First-principles data

ScAuGe (F-43m), +1.6% uniaxial strain along [111], other dimensions held; DFT-r2SCAN; energy relative to the unstrained cell: 2.776 meV/atom; uniaxial stress, positive in tension: 2.913 GPa
PdSnSb2 (Cmmm); DFT-HSE06; lowest optical phonon at the zone centre (negative if imaginary): 46.59 cm⁻¹